Calculated properties

* Ta2Nb4C3N3 (space group P3m1), Si substituting for C (site 3 of 3), 16.7% Si: PBEsol density of states within about 0.4 eV of the Fermi level 0.427 states/eV per atom
* Ag5Pb2O6 (space group P-31m), N substituting for O, 5.56% N: LDA density of states within about 0.4 eV of the Fermi level 0.092 states/eV per atom
* TaNbS2Te2 (space group P-6m2): LDA (remark: doubtful) density of states within about 0.4 eV of the Fermi level 0.804 states/eV per atom
* VNbC2 (space group R-3m): LAK density of states within about 0.4 eV of the Fermi level 0.432 states/eV per atom